Computed values

titanium dioxide-II (Pbcn); DFT (PBE) (remark: doubtful: the result may have an error that comes from the set-up or the analysis); mean distance d_avg of the 7 nearest atoms from the Ti site: 2.157 Å